Computed values

1. Tl2ZnCoF6 in Fm-3m: r²SCAN+U energy separation to the next valence band of the same spin 0.00 eV
2. C6H2Cl3I in No. 14: r²SCAN+rVV10 2p orbital population per C atom (occupied states) 2.9, 1s orbital population per H atom (occupied states) 0.7, normalized first moment of the occupied H 1s projected density of states about the VBM -6.08 eV, 5p orbital population per I atom (occupied states) 4.9, normalized first moment of the occupied I 5p projected density of states about the VBM -1.60 eV, 3p orbital population per Cl atom (occupied states) 5.1
3. CaCo(AsO4)F in C2/c: r²SCAN+U ΔHf -2.29 eV atom⁻¹
4. C12H6KN4O2S in No. 11: r²SCAN+rVV10 crystal density 1.81 g/cm^3
5. Y2RhB6 in Pbam: r2SCAN meta-GGA interband contribution to ε2 at 0.5 eV 39, interband contribution to ε2 at 0.75 eV 26, interband contribution to ε2 at 1 eV 16, interband contribution to ε2 at 1.25 eV 12, interband contribution to ε2 at 1.5 eV 14, interband contribution to ε2 at 2 eV 15
6. C24H28N2O6 in No. 2: r²SCAN+rVV10 avg. Bader charge (C) 0.24 e, avg. Bader charge (H) 0.16 e, avg. Bader charge (O) -1.23 e, avg. Bader charge (N) -1.33 e
7. Ta3W4Cr in No. 123: r2SCAN meta-GGA B0 266 GPa
8. AlC3NH8Cl2 in No. 2: r²SCAN+rVV10 2p orbital population per N atom (occupied states) 4.0, normalized first moment of the occupied N 2p projected density of states about the VBM -3.43 eV, 1s orbital population per H atom (occupied states) 0.7, normalized first moment of the occupied H 1s projected density of states about the VBM -4.17 eV, 3p orbital population per Al atom (occupied states) 0.8, normalized first moment of the occupied Al 3p projected density of states about the VBM -2.64 eV
9. CoPt in No. 12: r2SCAN meta-GGA density of states at the Fermi energy including spin-orbit interaction 0.77 per eV per atom, cohesive energy including spin-orbit coupling 4.96 eV atom⁻¹
10. C14H20N2O3S in No. 2: r²SCAN+rVV10 shifted to the HSE06 gap n∞ 1.68, electronic contribution to the dielectric constant 2.83, refractive index n (λ = 589 nm) 1.71, optical anisotropy Δn in the long-wavelength limit 0.198, birefringence Δn at 589 nm 0.229, νd 30
11. Rb2Sc2As2O in No. 139: r²SCAN+rVV10 dE_g/dP -7.2 meV/GPa, computed volume deformation potential of the band gap aV 0.25 eV, computed rate of change of the minimum vertical gap with the natural logarithm of volume 1.09 eV, bulk modulus B 34.9 GPa
12. WF5 in C2/c: r²SCAN+U+rVV10 mean atomic volume 13.1 Å3/atom
13. C20H18N4 in No. 2: r²SCAN+rVV10 stiffness matrix element C44 13.4 GPa, stiffness matrix element C55 7.0 GPa, stiffness matrix element C66 4.9 GPa, stiffness matrix element C14 3.1 GPa, stiffness matrix element C15 1.1 GPa, stiffness matrix element C16 0.2 GPa
14. Fe3(O2)4(PO4)2 in No. 2: r²SCAN+U+rVV10 3d orbital population per Fe atom (occupied states) 5.9, normalized first moment of the occupied Fe 3d projected density of states about the VBM -4.68 eV, 3p orbital population per P atom (occupied states) 1.0, normalized first moment of the occupied P 3p projected density of states about the VBM -6.08 eV, 2p orbital population per O atom (occupied states) 4.5, normalized first moment of the occupied O 2p projected density of states about the VBM -4.42 eV
15. K2LiLuSb2 in Ibam: r²SCAN+rVV10 Vzz at the Sb nucleus 10.2 ×10²¹ V/m², antimony electric field gradient (EFG) asymmetry parameter 0.11, abs(CQ) for Sb 134 MHz, highest NQR transition frequency for Sb 40.1 MHz
16. Ca2LaZn2Ga2 in No. 166: r2SCAN meta-GGA 4s orbital population per Ga atom (occupied states) 1.4, centre of gravity of the occupied Ga 4s states with respect to the Fermi energy -6.28 eV, 4p orbital population per Ga atom (occupied states) 3.3, centre of gravity of the occupied Ga 4p states with respect to the Fermi energy -1.75 eV
17. BaCa2Pt9 in No. 166: r2SCAN meta-GGA interband contribution to ε2 at 3 eV 12, interband contribution to ε2 at 5 eV 5.7
18. Ti3InGa2 in No. 123: r2SCAN meta-GGA N_3d(EF) of Ti in states/(eV·Ti atom) 1.01, N_5s(EF) of In in states/(eV·In atom) 0.012, N_5p(EF) of In in states/(eV·In atom) 0.12, N_4s(EF) of Ga in states/(eV·Ga atom) 0.006, N_4p(EF) of Ga in states/(eV·Ga atom) 0.12
19. Ag8Zn2Sn in P2/m: r2SCAN meta-GGA interband contribution to ε2 at 0.5 eV 97, interband contribution to ε2 at 0.75 eV 51, interband contribution to ε2 at 1 eV 34, interband contribution to ε2 at 1.25 eV 25, interband contribution to ε2 at 1.5 eV 20, interband contribution to ε2 at 2 eV 14
20. high-temperature lithium tetrahydroborate: r2SCAN meta-GGA avg. Bader charge (Li) 0.91 e, avg. Bader charge (B) 1.77 e, avg. Bader charge (H) -0.67 e
21. KY2AgS4 in No. 63: r²SCAN shifted to the HSE06 gap computed absorption onset relative to the band gap 0.45 eV, direct absorption edge (α = 10 μm⁻¹) 3.92 eV, direct optical absorption coefficient α at λ = 589 nm 0.00 per μm, ideal solar conversion efficiency of a 0.5 micron thick PV cell without phonon-assisted absorption 6.8 %
22. Ca2Pt6BP in No. 59: r2SCAN meta-GGA reflectance at 450 nm 45 %, reflectance at 550 nm 51 %, reflectance at 633 nm 53 %, reflectance at 650 nm 54 %
23. Rb2AgNp3S8 in No. 1: r²SCAN+rVV10 spontaneous magnetization 0.22 T
24. Ba3Au2Sn4 in No. 12: r2SCAN meta-GGA unscreened free-carrier plasma energy ħω_p 2.19 eV, minimum Drude plasma frequency over polarization directions 1.27 eV, first (lowest) plasmon energy 10.30 eV, percentage of solar radiation absorbed by an opaque slab 55 %, daylight transmittance of a 10 nm film 37 %, spectral width of the indefinite-permittivity range 0.00 eV